{"compound": "sodium mercury telluride (Na4HgTe2)", "space_group": "P4/mmm", "system": "(100) facet", "method": "r2SCAN+rVV10", "surface energy [J/m2]": 0.33}
{"compound": "strontium titanium tantalum nitride (Sr5Ti4TaN10)", "space_group": "P4/n", "method": "r2SCAN meta-GGA", "shear modulus [GPa]": 47, "Young's modulus [GPa]": 126}
{"compound": "platinum telluride (Pt5Te4)", "space_group": "I4/m", "method": "r2SCAN meta-GGA", "energy of formation [eV/atom]": -0.23}
{"compound": "cesium bromide (Cs12Br13)", "space_group": "C2/m", "method": "r2SCAN+rVV10", "computed band gap [eV]": 2.39}